Computed values

* Ba1 Cu1 O2 Se1 Sr1 (space group I4/mmm, No. 139), biaxial ε∥ = +0.5%, (001) plane: DFT (PBEsol) (remark: without LO-TO splitting) highest Γ-point phonon frequency 473 cm⁻¹